Calculations on YAu2In2 (space group Pmmn) with r²SCAN yield a density of states at the Fermi level of 0.24 per eV per atom. Calculations on Zr2TiPd (space group P4/mmm) with r²SCAN yield a density of states at the Fermi level of 0.82 per eV per atom. With r²SCAN, we obtain for Al3Ga2Mg2 (space group C2/m) a density of states at the Fermi level of 0.26 per eV per atom. Calculations on Ir2Rh3Cr (space group P21/m) with r²SCAN yield a density of states at the Fermi level of 0.94 per eV per atom. With r²SCAN, we obtain for ZnRu2YLa (space group Imm2) a density of states at the Fermi level of 0.53 per eV per atom. With r²SCAN, we obtain for Cu2AsSe3 (space group Fdd2) a density of states at the Fermi level of 0.61 per eV per atom. Calculations on In2Ba3 (space group C2/c) with r²SCAN yield a density of states at the Fermi level of 0.68 per eV per atom. With r²SCAN, we obtain for Ni2Y2SiC (space group Immm) a density of states at the Fermi level of 0.76 per eV per atom. With r²SCAN, we obtain for Ir4NaP12 (space group Im-3) a density of states at the Fermi level of 0.47 per eV per atom. Calculations on GaZn2Rh4Mg (space group P4/mmm) with r²SCAN yield a density of states at the Fermi level of 0.37 per eV per atom. With r²SCAN, we obtain for RhNiTiMg (space group F-43m) a density of states at the Fermi level of 0.72 per eV per atom. Calculations on LaMg2Ru (space group Pnma) with r²SCAN yield a density of states at the Fermi level of 0.43 per eV per atom. Calculations on RhK2N2 (space group P-3m1) with r²SCAN yield a density of states at the Fermi level of 0.20 per eV per atom. With r²SCAN, we obtain for CrMnPd4Ga2 (space group P4/mmm) a density of states at the Fermi level of 0.35 per eV per atom. Calculations on HfIr3Ga2 (space group P4/mmm) with r²SCAN yield a density of states at the Fermi level of 0.22 per eV per atom. Calculations on Ga4V2Nb (space group I4/mmm) with r²SCAN yield a density of states at the Fermi level of 0.43 per eV per atom.